First-principles data

Compound, Case, Functional, Remark, "Hydrogen binding energy (positive when bound, relative to the free atom) for EF at the top of the valence band of amorphous InGaZnO₄ [eV]", "H binding energy with EF at midgap of a-InGaZnO₄ (free-atom reference, positive = bound) [eV]", "Binding energy of H relative to a free H atom (positive if bound), Fermi level at the CBM of amorphous InGaZnO₄ [eV]"
"V_O–H complex near the a-SiO₂/a-InGaZnO₄ interface, model 2", 1.2 Å into the amorphous InGaZnO4 from interface 1, r²SCAN, one site in one model; the defect moves or rebonds away from this site; a nearby site is lower; a lower structure may be missing; the passivant doesn't stay bonded at the defect; an unsure charge correction; its depth differs with its charge; not checked against measurements, 5.95, 5.19, 4.44